When RuCoNiAl3 (P-3m1) (P-3m1 chemical order, 100% hetero-pairs) is calculated with DFT (LDA), the computed band gap Eg is 0.00 eV.